Computed values

Crystal	System	Theory	Remark	Energy relative to the bulk rutile (P42/mnm) phase and free HF and H2O at 0 K [meV per cation]	Total energy of the uncleaved crystal relative to that of bulk rutile (space group P42/mnm) [meV per cation]
isolated slab of 6 cation layers cleaved from bulk brookite TiO$_{2}$ parallel to (001)	indices based on a 9.2 × 5.4 × 5.1 Å unit cell, F substituted for 2 O per 50 Å² on each face, 2 F per O removed	r²SCAN+rVV10	not checked against measurements; these methods wrongly put other TiO2 phases below rutile	-7.1	-15.8